Calculated properties

LaPdRh₃Hg [R3m] by revTPSS -> volume 17.7 Å³ per atom
ordered CaMg₁.₅Zn₀.₅ [R3̄m], substitutional Au on the Zn site, 1 out of 4 by r²SCAN -> lattice constant a 6.045 Å, lattice constant c 14.60 Å, mean distance from the doped site to its 6 nearest neighbours 2.950 Å, change in volume per atom -0.843 %